Computed values

At the DD-RSH-CAM level, interstitial Co in HfSiO4 in I41/amd shows a distance from the Co atom to its nearest neighbour, O (charge +4) of 1.90 Å, a distance from the Co atom to its nearest neighbour, O (charge +3) of 1.90 Å, a distance from the Co atom to its nearest neighbour, O (charge +2) of 1.93 Å, a distance from the Co atom to its nearest neighbour, O (charge +1) of 1.97 Å, a distance from the Co atom to its nearest neighbour, O (charge 0) of 1.96 Å and a distance from the Co atom to its nearest neighbour, O (charge -2) of 2.04 Å. At the r2SCAN ΔSCF level, an O atom (of a hydroxyl; neighbours In at 2.27 Å (which has 5 O), In at 2.30 Å (4 O), In at 2.31 Å (5 O); H at 0.985 Å; 0.99 Å from the defect) at an O vacancy holding two H (charge +2; as one H on metal and a hydroxyl; the missing O was bonded to 3 In; nearest metals In at 2.2 Å, In at 2.3 Å, In at 2.4 Å, In at 3.2 Å and In at 3.2 Å) in amorphous In2O3 (remark: a learned potential made the glass; without the cell's charged background, about 0.2 eV higher per unit of positive charge) shows a core-level O 1s binding-energy shift (relative to its element's mean in the defect-free film) of 1.57 eV.